Mo3WO12 (P1), -3% biaxial strain in the (001) plane by r²SCAN (remark: without LO-TO splitting) => highest phonon wavenumber at q = 0 (without LO–TO splitting) 1039 cm^-1
IO₆PtRb (No. 149), in the KPtO₆I lattice by r²SCAN (remark: without LO-TO splitting) => highest phonon wavenumber at q = 0 (without LO–TO splitting) 686 cm^-1